Computed values

YC$_{2}$ (No. 191), in the unit cell of YB$_{2}$ by r²SCAN-L -> density of electronic states g(E) within roughly 0.2 eV on either side of the Fermi level 0.432 states/eV per atom, mean magnitude of the group velocity on the Fermi surface 6.833 10⁵ m/s
A15 Nb$_{3}$Te by r²SCAN+SOC -> density of electronic states g(E) within roughly 0.2 eV on either side of the Fermi level 0.524 states/eV per atom